Calculated properties

1. GeSiO4 (P21): r²SCAN ΔH<sub>f</sub> -2.39 eV atom⁻¹
2. Al<sub>2</sub>In<sub>3</sub>AsSb<sub>4</sub> (#8): PBE ΔH<sub>f</sub> -0.15 eV atom⁻¹